Calculated properties

* orthorhombic HgCd$_2$F$_6$ [Immm]: r²SCAN+rVV10 vertical energy spacing from the valence band edge to the next band below 0.18 eV, smallest vertical gap to the next band up among states near the conduction band edge 4.13 eV, minimum splitting between the top two valence bands near the VBM 0.07 eV